Computed values

Calculations on SiC2 (P-3m1) with SevenNet-0 (machine-learned potential) yield an atomic volume of 9.0 Å^3/atom.
With MACE-MPA-0 (machine-learned potential), we obtain for Ru2MoSi6 (I4/mmm) an atomic volume of 13.2 Å^3/atom.